We ran TASK on interstitial oxygen near the interface of amorphous Al2O3 on (-201) β-Ga2O3 (4.2 Å into the β-Ga2O3 from interface 1, bonded to 2 O at charge +2, bonded to 3 Ga at charge -2) (remark: one site in one model; a metastable level in HSE06; the same calculation in HSE06 missed its lab check) and found that its (0/-1) CTL referenced to the VBM of β-Ga2O3 is 2.46 eV.